TS2 for cleavage of the Si–O bond of the SiO2 model cluster SiF3-OSi(OH)3 by HF in water, 4 further explicit waters, etchant at 1 mol/L, associative path; at this point: Si-O forms by B3LYP-D4/C-PCM → Si-O distance (bond to the leaving group) 1.680 Å, magnitude of the imaginary frequency 75 cm-1, Si-O distance (forming bond) 2.741 Å, angle between the forming bond and the bond to the leaving group 77 degrees
first intermediate in the aqueous cleavage of the Si-O bond of Si(CF3)(OH)2-OSiH3 (a cluster model of a low-k film or a silane's monolayer) by H3PO4, 3 further explicit waters, etchant at 1 mol/L, associative path; at this point: adduct by B3LYP-D4/C-PCM → Si-O distance (bond to the leaving group) 1.660 Å
second transition state in the aqueous cleavage of the Si-O bond of SiH3-OH by OH⁻, 3 further explicit waters, etchant at 1 mol/L, associative path; at this point: Si-O breaks by B3LYP-D4/C-PCM → Si-O distance (bond to the leaving group) 2.710 Å, magnitude of the imaginary frequency 66 cm-1
first intermediate in the aqueous cleavage of the Si-O bond of SiF3-OGa(OH)2(H2O) (a cluster model of a silicate of Ga) by OH⁻, 3 further explicit waters, etchant at 1 mol/L, associative path; at this point: adduct by B3LYP-D4/C-PCM → Si-O distance (bond to the leaving group) 1.602 Å
TS2 of the aqueous SiF3-OSi(OH)3 + H2O reaction (Si–O cleavage, cluster model of SiO2), 4 further explicit waters, in pure water, associative path; at this point: H transfer by B3LYP-D4/C-PCM → Si-O distance (bond to the leaving group) 1.645 Å, magnitude of the imaginary frequency 290 cm-1
second transition state in the aqueous cleavage of the Si-O bond of SiF3-OZr(OH)3 (a cluster model of a silicate of Zr) by water (helped by H3PO4), 3 further explicit waters, etchant at 1 mol/L, associative path; at this point: H transfer by B3LYP-D4/C-PCM → Si-O distance (bond to the leaving group) 1.667 Å, magnitude of the imaginary frequency 785 cm-1
the first transition state in the aqueous cleavage of the Si-O bond of SiF-O at a corner of the prism Si6O9, on the edge between its two triangles, whose other corners bear H (a cluster model of SiO2) by H3PO4, 3 further explicit waters, etchant at 1 mol/L, associative path; at this point: Si-O forms by B3LYP-D4/C-PCM → Si-O distance (bond to the leaving group) 1.633 Å, magnitude of the imaginary frequency 107 cm-1, Si-O distance (forming bond) 2.291 Å, angle between the forming bond and the bond to the leaving group 82 degrees
the first intermediate in the aqueous cleavage of the Si-O bond of Si(NH2)3-OSiH3 (a cluster model of silicon oxynitride) by F⁻ with NH4⁺, 3 further explicit waters, etchant at 1 mol/L, its parts already together, associative path; at this point: adduct by B3LYP-D4/C-PCM → Si-O distance (bond to the leaving group) 1.759 Å